When an O atom (bonded to 3 Ga; 3.18 Å from the defect) at interstitial H (charge +1; as a hydroxyl; nearest metals Ga at 2.2 Å, Ga at 2.4 Å, Ga at 2.5 Å, In at 2.9 Å and Ga at 3.3 Å) in a-InGaO (In:Ga = 1:2) is calculated with r2SCAN (remark: such values missed their lab check; a learned potential made the glass), the quadrupole coupling C_Q of ¹⁷O is 4.94 MHz and the field-gradient asymmetry η is 0.46.
When an O atom (bonded to 4 In at 2.10 to 2.29 Å) in a-InZnO (In:Zn = 5:1) (defect-free, quenched sample 4) is calculated with LAK on r2SCAN geometries (remark: such values missed their lab check; a learned potential made the glass), the quadrupole coupling C_Q of ¹⁷O is 3.07 MHz.
We ran LAK on r2SCAN geometries on an O atom (bonded to 4 In; 2.62 Å from the defect) at an O vacancy holding one H (charge +1; as H on metal; the missing O was bonded to 4 In; nearest metals In at 2.1 Å, In at 2.1 Å, In at 2.4 Å, In at 2.5 Å and In at 3.5 Å) in amorphous form of In2O3 (remark: such values missed their lab check; a learned potential made the glass; the sign means little, as η is near 1) and found that its quadrupole coupling C_Q of ¹⁷O is -1.67 MHz.
When an O atom (bonded to 3 In and 1 Ga; 2.98 Å from the defect) at interstitial H (charge -1; as a hydroxyl; nearest metals In at 2.5 Å, In at 2.5 Å, Zn at 2.5 Å, In at 2.8 Å and In at 3.0 Å) in amorphous 4:1:1 indium-gallium-zinc oxide is calculated with r2SCAN (remark: such values missed their lab check; a learned potential made the glass; metals trap two of the electrons, and in HSE06 such forms are almost never as stable as charge +1; includes a lasting rearrangement of the glass), the quadrupole coupling C_Q of ¹⁷O is -2.26 MHz and the field-gradient asymmetry η is 0.47.
We ran r2SCAN on an O atom (bonded to 1 In and 2 Zn; 2.77 Å from the defect) at interstitial H (charge -1; as a hydroxyl; nearest metals In at 2.4 Å, In at 2.5 Å, Zn at 2.6 Å, Zn at 2.8 Å and In at 3.0 Å) in a-InZnO (In:Zn = 1:3) (remark: such values missed their lab check; a learned potential made the glass; it may ionize in a larger cell; metals trap two of the electrons, and in HSE06 such forms are almost never as stable as charge +1) and found that its quadrupole coupling C_Q of ¹⁷O is -2.58 MHz and its field-gradient asymmetry η is 0.83.
We ran LAK on r2SCAN geometries on an O atom (bonded to 4 In; 3.82 Å from the defect) at interstitial H (charge +1; as a hydroxyl; nearest metals In at 2.5 Å, In at 2.5 Å, In at 2.6 Å, In at 2.9 Å and Ga at 3.0 Å) in a-InGaO (In:Ga = 2:1) (remark: such values missed their lab check; a learned potential made the glass) and found that its quadrupole coupling C_Q of ¹⁷O is 4.39 MHz.
When an O atom (neighbours In at 2.04 Å (which has 4 O), In at 2.11 Å (6 O), In at 2.20 Å (5 O); 2.5 Å from the defect) at interstitial H (charge -1; as H on metal; nearest metals In at 1.8 Å, In at 1.8 Å, In at 3.2 Å, In at 3.5 Å and In at 3.6 Å) in amorphous In-Zn oxide (In:Zn = 2:1) is calculated with r2SCAN (remark: such values missed their lab check; a learned potential made the glass; usually not the lowest form at this charge; includes a lasting rearrangement of the glass), the quadrupole coupling C_Q of ¹⁷O is 5.62 MHz and the field-gradient asymmetry η is 0.74.
When an O atom (bonded to 2 Ga and 1 Zn; 2.96 Å from the defect) at an O vacancy with one H 2.2 Å away (charge -1; as H on metal; the missing O was bonded to 1 Ga and 3 Zn; the metals nearest to the vacant site are Ga at 1.5 Å, Zn at 1.7 Å, Zn at 1.8 Å, Zn at 2.0 Å and Ga at 3.3 Å) in a-GaZnO (Ga:Zn = 1:1) is calculated with r2SCAN (remark: such values missed their lab check; a learned potential made the glass; metals trap two of the electrons; the sign means little, as η is near 1), the quadrupole coupling C_Q of ¹⁷O is 4.86 MHz and the field-gradient asymmetry η is 0.92.
We ran HSE06 on r2SCAN geometries on an O atom (bonded to 3 Ga; 3.22 Å from the defect) at interstitial H (charge -1; as H on metal; nearest metals Ga at 1.6 Å, Ga at 2.0 Å, Ga at 2.7 Å, Ga at 2.9 Å and Ga at 2.9 Å) in amorphous form of Ga2O3 (remark: such values missed their lab check; a learned potential made the glass; usually not the lowest form at this charge) and found that its quadrupole coupling C_Q of ¹⁷O is 6.50 MHz.
We ran LAK on r2SCAN geometries on an O atom (bonded to 2 Ga and 2 Zn at 1.88 to 2.28 Å) in amorphous 1:3:6 indium-gallium-zinc oxide (defect-free, quenched sample 6) (remark: such values missed their lab check; a learned potential made the glass) and found that its quadrupole coupling C_Q of ¹⁷O is -2.54 MHz.
We ran HSE06 on r2SCAN geometries on an O atom (bonded to 1 Ga and 2 Zn; to 1 In, 1 Ga and 2 Zn without the defect; 2.77 Å from the defect) at interstitial H (charge -1; as a hydroxyl; nearest metals Ga at 2.3 Å, Zn at 2.4 Å, In at 2.9 Å, Zn at 3.1 Å and In at 3.3 Å) in amorphous In-Ga-Zn oxide (In:Ga:Zn = 2:1:2) (remark: such values missed their lab check; a learned potential made the glass; the structure isn't a minimum in HSE06; metals trap two of the electrons, and in HSE06 such forms are almost never as stable as charge +1; includes a lasting rearrangement of the glass) and found that its quadrupole coupling C_Q of ¹⁷O is 5.22 MHz.
When an O atom (bonded to 1 Ga and 3 Zn at 1.91 to 2.09 Å) in a-GaZnO (Ga:Zn = 1:2) (defect-free, quenched sample 3) is calculated with LAK on r2SCAN geometries (remark: such values missed their lab check; a learned potential made the glass), the quadrupole coupling C_Q of ¹⁷O is -3.74 MHz.
When an O atom (bonded to 3 In and 1 Zn; 3.41 Å from the defect) at an O vacancy with one H 2.1 Å away (charge -1; as H on metal; the missing O was bonded to 1 Ga and 2 Zn; the metals nearest to the vacant site are Zn at 1.4 Å, Ga at 1.6 Å, Zn at 2.8 Å, Zn at 3.4 Å and Zn at 3.6 Å) in amorphous InGaZnO4 is calculated with r2SCAN (remark: such values missed their lab check; a learned potential made the glass; metals trap two of the electrons, and in HSE06 such forms are almost never as stable as charge +1), the quadrupole coupling C_Q of ¹⁷O is 2.31 MHz and the field-gradient asymmetry η is 0.19.
When an O atom (bonded to 4 In at 2.13 to 2.29 Å) in amorphous 3:1:1 indium-gallium-zinc oxide (defect-free, quenched sample 6) is calculated with LAK on r2SCAN geometries (remark: such values missed their lab check; a learned potential made the glass), the quadrupole coupling C_Q of ¹⁷O is -3.08 MHz.
We ran r2SCAN with semicore states on an O atom (bonded to 3 In and 1 Ga at 1.94 to 2.25 Å) in amorphous In-Ga oxide (In:Ga = 1:1) (defect-free, quenched sample 8) (remark: such values missed their lab check; a learned potential made the glass; the sign means little, as η is near 1) and found that its quadrupole coupling C_Q of ¹⁷O is -2.15 MHz.
When an O atom (bonded to 1 Ga and 3 Zn; 2.39 Å from the defect) at an O vacancy with one H 2.1 Å away (charge -1; as H on metal; the missing O was bonded to 1 Ga and 3 Zn; the metals nearest to the vacant site are Ga at 1.5 Å, Zn at 1.7 Å, Zn at 1.8 Å, Zn at 2.0 Å and Zn at 3.3 Å) in amorphous 1:1:2 indium-gallium-zinc oxide is calculated with HSE06 on r2SCAN geometries (remark: such values missed their lab check; a learned potential made the glass; it may ionize in a larger cell; metals trap two of the electrons, and in HSE06 such forms are almost never as stable as charge +1), the quadrupole coupling C_Q of ¹⁷O is -2.78 MHz.
When an O atom (bonded to 2 In, 1 Ga and 1 Zn; 3.08 Å from the defect) at an O vacancy holding one H (charge -1; as H on metal; the missing O was bonded to 3 In and 1 Ga; nearest metals In at 2.2 Å, In at 2.6 Å, Ga at 2.7 Å, In at 2.8 Å and In at 3.3 Å) in amorphous 5:1:6 indium-gallium-zinc oxide is calculated with HSE06 on r2SCAN geometries (remark: such values missed their lab check; a learned potential made the glass; it may ionize in a larger cell; metals trap two of the electrons, and in HSE06 such forms are almost never as stable as charge +1), the quadrupole coupling C_Q of ¹⁷O is 1.82 MHz.
We ran LAK on r2SCAN geometries on an O atom (bonded to 1 In and 2 Ga; to 2 In and 2 Ga without the defect; 2.95 Å from the defect) at an O vacancy (charge +2; the missing O was bonded to 1 In and 2 Ga; nearest metals Ga at 1.9 Å, In at 2.0 Å, Ga at 2.2 Å, In at 2.9 Å and Ga at 3.6 Å) in amorphous 2:3:1 indium-gallium-zinc oxide (remark: such values missed their lab check; a learned potential made the glass; includes a lasting rearrangement of the glass) and found that its quadrupole coupling C_Q of ¹⁷O is 4.12 MHz.
We ran LAK on r2SCAN geometries on an O atom (bonded to 1 In and 3 Zn; 3.34 Å from the defect) at interstitial H (charge -1; as H on metal; nearest metals Zn at 1.7 Å, Zn at 1.7 Å, Zn at 2.5 Å, Zn at 2.7 Å and In at 3.0 Å) in amorphous 2:1:3 indium-gallium-zinc oxide (remark: such values missed their lab check; a learned potential made the glass; usually not the lowest form at this charge; includes a lasting rearrangement of the glass) and found that its quadrupole coupling C_Q of ¹⁷O is -2.81 MHz.
We ran HSE06 on r2SCAN geometries on an O atom (bonded to 3 Ga; 3.21 Å from the defect) at an O vacancy with one H 2.2 Å away (charge -1; as H on metal; the missing O was bonded to 2 Ga and 1 Zn; the metals nearest to the vacant site are Ga at 1.4 Å, Ga at 1.6 Å, Zn at 2.4 Å, Ga at 2.7 Å and Zn at 3.1 Å) in amorphous Ga-Zn oxide (Ga:Zn = 5:1) (remark: such values missed their lab check; a learned potential made the glass; metals trap two of the electrons) and found that its quadrupole coupling C_Q of ¹⁷O is 5.27 MHz.
When an O atom (bonded to 3 In and 1 Ga; to 3 In without the defect; 2.47 Å from the defect) at an O vacancy with one H 2.6 Å away (charge -1; as H on metal; the missing O was bonded to 3 In; the metals nearest to the vacant site are In at 1.6 Å, In at 2.2 Å, In at 2.5 Å, In at 2.8 Å and Ga at 3.0 Å) in a-InGaO (In:Ga = 3:1) is calculated with LAK on r2SCAN geometries (remark: such values missed their lab check; a learned potential made the glass; it may ionize in a larger cell; metals trap two of the electrons, and in HSE06 such forms are almost never as stable as charge +1), the quadrupole coupling C_Q of ¹⁷O is 2.35 MHz.
When an O atom (bonded to 1 Ga and 3 Zn; 3.20 Å from the defect) at interstitial H (charge +1; as a hydroxyl; nearest metals Zn at 2.4 Å, Zn at 2.5 Å, Ga at 2.6 Å, Zn at 2.7 Å and Ga at 3.0 Å) in amorphous Ga-Zn oxide (Ga:Zn = 2:1) is calculated with LAK on r2SCAN geometries (remark: such values missed their lab check; a learned potential made the glass; includes a lasting rearrangement of the glass; the sign means little, as η is near 1), the quadrupole coupling C_Q of ¹⁷O is 2.59 MHz.
We ran HSE06 on r2SCAN geometries on an O atom (bonded to 3 In and 1 Zn; 3.31 Å from the defect) at an O vacancy holding two H (charge 0; as two H on metals; the missing O was bonded to 2 In and 2 Zn; nearest metals Zn at 2.0 Å, In at 2.1 Å, Zn at 2.5 Å, In at 2.7 Å and In at 3.4 Å) in amorphous In-Zn oxide (In:Zn = 1:1) (remark: such values missed their lab check; a learned potential made the glass; the structure isn't a minimum in HSE06) and found that its quadrupole coupling C_Q of ¹⁷O is -2.23 MHz.
We ran r2SCAN on an O atom (bonded to 2 Ga and 2 Zn; 3.25 Å from the defect) at an O vacancy holding one H (charge -1; as H on metal; the missing O was bonded to 1 In, 1 Ga and 1 Zn; nearest metals Ga at 1.6 Å, Zn at 1.7 Å, In at 2.5 Å, Zn at 3.2 Å and Ga at 3.2 Å) in amorphous 1:2:1 indium-gallium-zinc oxide (remark: such values missed their lab check; a learned potential made the glass; metals trap two of the electrons, and in HSE06 such forms are almost never as stable as charge +1) and found that its quadrupole coupling C_Q of ¹⁷O is -2.18 MHz and its field-gradient asymmetry η is 0.70.
When an O atom (bonded to 2 In and 1 Zn; to 3 In and 1 Zn without the defect; 2.69 Å from the defect) at an O vacancy holding two H (charge +2; as one H on metal and a hydroxyl; the missing O was bonded to 4 In; nearest metals In at 2.1 Å, In at 2.3 Å, In at 2.3 Å, In at 2.6 Å and Ga at 3.5 Å) in amorphous 3:1:2 indium-gallium-zinc oxide is calculated with r2SCAN (remark: such values missed their lab check; a learned potential made the glass), the quadrupole coupling C_Q of ¹⁷O is 1.42 MHz and the field-gradient asymmetry η is 0.34.
We ran LAK on r2SCAN geometries on an O atom (bonded to 4 In; 3.39 Å from the defect) at an O vacancy holding one H (charge +1; as H on metal; the missing O was bonded to 1 In, 2 Ga and 1 Zn; nearest metals Ga at 1.8 Å, Zn at 1.8 Å, In at 2.2 Å, Ga at 2.9 Å and In at 3.7 Å) in amorphous 2:1:1 indium-gallium-zinc oxide (remark: such values missed their lab check; a learned potential made the glass) and found that its quadrupole coupling C_Q of ¹⁷O is 2.80 MHz.
When an O atom (bonded to 1 In and 3 Zn; to 1 In and 2 Zn without the defect; 3.93 Å from the defect) at interstitial H (charge -1; as H on metal; nearest metals In at 1.8 Å, Ga at 2.0 Å, Zn at 2.0 Å, Ga at 2.8 Å and Ga at 3.1 Å) in amorphous 3:2:1 indium-gallium-zinc oxide is calculated with HSE06 on r2SCAN geometries (remark: such values missed their lab check; a learned potential made the glass; usually not the lowest form at this charge), the quadrupole coupling C_Q of ¹⁷O is 2.43 MHz.
We ran LAK on r2SCAN geometries on an O atom (bonded to 1 In, 2 Ga and 1 Zn at 1.89 to 2.20 Å) in amorphous 1:4:1 indium-gallium-zinc oxide (defect-free, quenched sample 3) (remark: such values missed their lab check; a learned potential made the glass) and found that its quadrupole coupling C_Q of ¹⁷O is 2.09 MHz.
We ran HSE06 on r2SCAN geometries on an O atom (bonded to 2 In and 2 Zn; 3.66 Å from the defect) at an O vacancy (charge +2; the missing O was bonded to 2 In and 2 Zn; nearest metals Zn at 1.9 Å, In at 1.9 Å, Zn at 2.0 Å, In at 2.5 Å and Zn at 3.0 Å) in amorphous In-Zn oxide (In:Zn = 1:2) (remark: such values missed their lab check; a learned potential made the glass) and found that its quadrupole coupling C_Q of ¹⁷O is 1.51 MHz.
We ran r2SCAN with semicore states on an O atom (bonded to 1 Ga and 2 Zn at 1.82 to 1.93 Å) in a-GaZnO (Ga:Zn = 1:5) (defect-free, quenched sample 5) (remark: such values missed their lab check; a learned potential made the glass) and found that its quadrupole coupling C_Q of ¹⁷O is 5.89 MHz.
We ran r2SCAN on an O atom (bonded to 2 In and 2 Zn; 2.83 Å from the defect) at an O vacancy holding one H (charge +1; as H on metal; the missing O was bonded to 1 In and 3 Zn; nearest metals Zn at 2.1 Å, Zn at 2.2 Å, Zn at 2.4 Å, In at 2.4 Å and Zn at 3.1 Å) in a-InZnO (In:Zn = 1:5) (remark: such values missed their lab check; a learned potential made the glass) and found that its quadrupole coupling C_Q of ¹⁷O is 1.57 MHz and its field-gradient asymmetry η is 0.48.
We ran r2SCAN on an O atom (bonded to 2 In and 2 Zn; 3.35 Å from the defect) at an O vacancy holding one H (charge -1; as H on metal; the missing O was bonded to 2 In and 2 Zn; nearest metals In at 1.7 Å, In at 2.0 Å, Zn at 2.3 Å, Zn at 2.9 Å and Ga at 3.6 Å) in amorphous In-Ga-Zn oxide (In:Ga:Zn = 5:1:3) (remark: such values missed their lab check; a learned potential made the glass; it may ionize in a larger cell; metals trap two of the electrons, and in HSE06 such forms are almost never as stable as charge +1) and found that its quadrupole coupling C_Q of ¹⁷O is -1.00 MHz and its field-gradient asymmetry η is 0.24.